| formula | symmetry | system | theory | remark | result |
|---|---|---|---|---|---|
| the gas-phase reaction GeCl3(OPh) → GeCl3 + OPh | - | - | PBE0-D3(BJ) | - | r(Ge-O), leaving ligand, reactant geometry 1.751 Å; total bond order to the leaving ligand (Wiberg-Mayer analysis) 0.77; inverse compliance constant of the breaking bond 392 N/m; q_Bader(LG), reactant (LG = leaving group) -0.59 e; vertical bond dissociation energy, electronic energy only 311 kJ/mol |
| wurtzite ZnO | P63mc | Co on Zn's site | DFT-HSE06 | this method missed its lab check on levels | E_ZPL (electron capture, initial charge +1) 1.45 eV; lattice reorganization energy λ (e⁻ capture, initial q = +1) 0.93 eV; mean phonon energy ħω for electron capture at q = +1 73 meV; S (Huang–Rhys, lower bound) for e⁻ capture at q = +1 12.7; classical NMP barrier (e⁻ capture, initial charge state +1) 0.07 eV |
| gaseous SiMe2(NMe2) | - | name: (dimethylamido)dimethylsilicon | PBE0-D3(BJ)//ωB97X-D3(BJ) | not checked against measurements | vertical ionization potential 6.45 eV; adiabatic ionization potential 5.48 eV; vertical electron affinity 0.07 eV; AEA 0.70 eV; vertical detachment energy (VDE) of the anion 1.47 eV |
| Bi adatom on free-standing 1H-TaS2 monolayer with a Ta monovacancy | - | adsorbed state, 47-atom supercell of the sheet | rev-vdW-DF2 | - | electron work function at the surface on the atom's side 5.47 eV |
| alpha-quartz silica | P3221 | C-on-O substitution paired with a S-on-O substitution (C(O)–S(O)), charge 0, atom: Si with 3 O at 1.60 to 1.62 Å and 1 S at 2.23 Å, 2.2 Å from the defect | r2SCAN ΔSCF | such values missed their lab check; the frozen core may make Si's shifts 10 to 20% too large | initial-state contribution to the Si 2p core-level shift relative to the perfect crystal 0.42 eV |
| bare W(110) | - | etch step SF6(g) → 3 F (each on 1 W) + SF3 (near the surface, with no covalent bond to it), where the SF3 is held as a cation (SF6 breaking its S-F bond), 1.13 nm² cell | rev-vdW-DF2//r2SCAN+rVV10 | not checked against measurements | activation energy from the adsorbed state 0.02 eV; transition-state energy relative to the separated reactants -0.17 eV; energy barrier for the back reaction 4.31 eV; largest cumulative energy rise between any state and a later one on the reaction pathway 0.02 eV |
| AlHCl adsorbed on Al/Sc-terminated Al3Sc(111) | - | - | rev-vdW-DF2 | this method missed its lab check | formation energy from bulk Al and gaseous HCl -1.93 eV |
| gas-phase reaction Hf(CH3O)3Cp + Si(NH2)4 → Hf(CH3O)3(NH2) + Si(NH2)3(cyclo[CHCHCHCHCH]) | - | second reactant: a molecular model of an amino group; surface modeled: silicon nitride | ωB97M-V//ωB97X-D3(BJ) | another of the model's groups binds in the highest saddle, which may lie too low | Eckart-barrier tunneling enhancement factor at the highest saddle point at 100 °C 1; Eckart-barrier tunneling enhancement factor at the highest saddle point at 200 °C 1; Eckart-barrier tunneling enhancement factor at the highest saddle point at 300 °C 1; Eckart-barrier tunneling enhancement factor at the highest saddle point at 400 °C 1 |
| adlayer of Cp on N-terminated ε-TaN(10-11) | - | A = 1.12 nm² | rev-vdW-DF2 | not checked against measurements; lies above a mixture of thinner and denser layers in rev-vdW-DF2 | average formation energy per adsorbed species at 2.7 per square nanometre, relative to CH4 and H2 in the gas phase 3.99 eV |
| Br + Hg system (two neutral atoms in free space) | - | b = 0 trajectory on the lowest electronic state found, as a function of relative translational energy | scalar-relativistic LDA | not checked against measurements | closest-approach distance at 1 eV 1.987 Å; closest-approach distance at 3 eV 1.877 Å; closest-approach distance at 10 eV 1.683 Å; closest-approach distance at 30 eV 1.456 Å; closest-approach distance at 100 eV 1.185 Å; closest-approach distance at 300 eV 0.948 Å |
| amorphous InGaZnO4 generated with a cooling rate of 270 K/ps | - | O atom (bonded to 1 In, 1 Ga and 2 Zn; 3.59 Å from the defect) at interstitial H (charge -1; as a hydroxyl; nearest metals Zn at 2.5 Å, Ga at 2.6 Å, Zn at 2.6 Å, Ga at 2.8 Å and In at 2.8 Å) | DFT-r2SCAN | such values missed their lab check; a learned potential made the glass; it may ionize in a larger cell; metals trap two of the electrons, and in HSE06 such forms are almost never as stable as charge +1 | ¹⁷O quadrupolar coupling constant C_Q 3.83 MHz; electric field gradient asymmetry parameter 0.19 |
| ZrN | Fm-3m | randomly placed H atoms on N sites, 2.9 per 100 lattice sites, or 6% of the N sites | r2SCAN on PBEsol geometries | - | rough proportion of the projected density of states (PDOS) at the Fermi energy due to zirconium 83 %; rough proportion of the projected density of states (PDOS) at the Fermi energy due to nitrogen 17 %; rough proportion of the projected density of states (PDOS) at the Fermi energy due to hydrogen 0.0 % |
| R-stacked bilayer of trigonal prismatic MoSe2 with the top-layer anions directly above the bottom-layer metal atoms | - | stacking notation starts at the bottom, capitals mark anions | DFT (LDA) | not checked against measurements | valence band edge referenced to the upper vacuum level -5.340 eV; conduction band minimum relative to the top vacuum level -4.230 eV |
| gaseous NiCl2(py) | - | py: pyridine | PBE0-D3(BJ) | - | E(BS singlet) − E(triplet) 45.8 kJ/mol |
| Si(100)-(2×1), with one H on each dimer atom | - | Si atom (in C5H13O2Si; bonded to 2 O and C, and to Si of the surface) of the adsorbed product of the step Si-H* + Si(nPr)(OMe)3 → Si-Si(nPr)(OMe)2* + MeOH, coverage 0.85 per nm² | HSE06 ΔSCF on r2SCAN+rVV10 geometries | its lab check passed, but had no case like this; the product may have lower forms | Si 2p3/2 XPS binding energy referred to the vacuum level of the surface before adsorption and calibrated to a single measured peak 105.54 eV; ΔBE(Si 2p3/2) vs. the substrate peak 1.63 eV |
| rock-salt magnesium oxide | - | B-on-Mg substitution paired with a F-on-O substitution (B(Mg)–F(O)), charge +1, Cs symmetry, local vibrational mode: the 2nd highest of 3 | PBEsol at r2SCAN's lattice | its lab check passed, but had no case like this | ω_harm 715 1/cm |